compound, case, functional, remark, result
Ga2O3 with an amorphous structure, "Ga atom (bonded to 4 O; 2.73 Å from the defect) at interstitial H (charge -1; as a hydroxyl; nearest metals Ga at 2.4 Å, Ga at 2.5 Å, Ga at 2.7 Å, Ga at 2.7 Å and Ga at 2.8 Å)", LAK on r²SCAN geometries, such values missed their lab check; a learned potential made the glass; metals trap two of the electrons, C_Q (e²qQ/h) of ⁷¹Ga 24.6 MHz
amorphous Ga-Zn oxide (Ga:Zn = 5:1), "Ga atom (bonded to 4 O; 2.88 Å from the defect) at an O vacancy holding one H (charge +1; as H on metal; the missing O was bonded to 2 Ga and 1 Zn; nearest metals Ga at 2.0 Å, Ga at 2.0 Å, Zn at 2.6 Å, Ga at 3.1 Å and Ga at 3.3 Å)", LAK on r²SCAN geometries, such values missed their lab check; a learned potential made the glass, C_Q (e²qQ/h) of ⁷¹Ga 16.6 MHz
a-InGaO (In:Ga = 1:5), "Ga atom (bonded to 5 O; 3.17 Å from the defect) at an O vacancy holding two H (charge 0; as two H on metals; the missing O was bonded to 1 In and 2 Ga; nearest metals Ga at 1.6 Å, Ga at 2.1 Å, In at 2.4 Å, Ga at 3.2 Å and Ga at 3.6 Å)", LAK on r²SCAN geometries, such values missed their lab check; a learned potential made the glass, C_Q (e²qQ/h) of ⁷¹Ga -12.6 MHz
amorphous In-Ga oxide (In:Ga = 2:1), "Ga atom (bonded to 5 O; 3.78 Å from the defect) at interstitial H (charge +1; as a hydroxyl; nearest metals Ga at 2.4 Å, In at 2.6 Å, Ga at 2.7 Å, In at 2.7 Å and Ga at 2.8 Å)", LAK on r²SCAN geometries, such values missed their lab check; a learned potential made the glass, C_Q (e²qQ/h) of ⁷¹Ga 8.1 MHz
amorphous In-Ga-Zn-O (In:Ga:Zn = 1:4:1), "Ga atom (bonded to 4 O at 1.82 to 1.87 Å) (the higher in coupling of 2 such), no defects, quench #8", LAK on r²SCAN geometries, such values missed their lab check; a learned potential made the glass, C_Q (e²qQ/h) of ⁷¹Ga 13.5 MHz
amorphous In-Ga-Zn-O (In:Ga:Zn = 3:2:1), "Ga atom (bonded to 5 O at 1.86 to 2.05 Å), no defects, quench #4", r²SCAN with semicore states, such values missed their lab check; a learned potential made the glass, C_Q (e²qQ/h) of ⁷¹Ga -22.2 MHz
a-GaZnO (Ga:Zn = 1:5), "Ga atom (bonded to 4 O; 3.80 Å from the defect) at an O vacancy (charge 0; the missing O was bonded to 1 Ga and 3 Zn; nearest metals Ga at 1.5 Å, Zn at 1.6 Å, Zn at 2.7 Å, Zn at 2.8 Å and Zn at 3.1 Å)", LAK on r²SCAN geometries, such values missed their lab check; a learned potential made the glass, C_Q (e²qQ/h) of ⁷¹Ga 16.8 MHz
amorphous In-Ga-Zn-O (In:Ga:Zn = 1:2:1), "Ga atom (bonded to 4 O; 3.61 Å from the defect) at an O vacancy holding two H (charge +2; as one H on metal and a hydroxyl; the missing O was bonded to 1 In, 1 Ga and 1 Zn; nearest metals Zn at 1.9 Å, Ga at 2.1 Å, In at 2.9 Å, Ga at 3.3 Å and Ga at 3.3 Å)", DFT-r2SCAN, "such values missed their lab check; a learned potential made the glass; the sign means little, as η is near 1", C_Q (e²qQ/h) of ⁷¹Ga 7.7 MHz; asymmetry parameter of the nuclear quadrupole interaction 0.96
amorphous In-Ga-Zn oxide (In:Ga:Zn = 1:3:2), "Ga atom (bonded to 4 O; 3.17 Å from the defect) at an O vacancy holding one H (charge -1; as H on metal; the missing O was bonded to 2 Ga and 1 Zn; nearest metals Ga at 1.5 Å, Ga at 1.7 Å, Zn at 2.3 Å, Ga at 3.2 Å and Ga at 3.3 Å)", HSE06 on r²SCAN geometries, "such values missed their lab check; a learned potential made the glass; metals trap two of the electrons, and in HSE06 such forms are almost never as stable as charge +1", C_Q (e²qQ/h) of ⁷¹Ga 18.9 MHz
amorphous In-Ga-Zn-O (In:Ga:Zn = 2:3:1), "Ga atom (bonded to 4 O; to 5 O without the defect; 2.79 Å from the defect) at an O vacancy (charge +2; the missing O was bonded to 2 In and 1 Ga; nearest metals In at 2.1 Å, In at 2.4 Å, Ga at 2.8 Å, Ga at 3.1 Å and Zn at 3.3 Å)", DFT-r2SCAN, such values missed their lab check; a learned potential made the glass; includes a lasting rearrangement of the glass, C_Q (e²qQ/h) of ⁷¹Ga 17.7 MHz; asymmetry parameter of the nuclear quadrupole interaction 0.23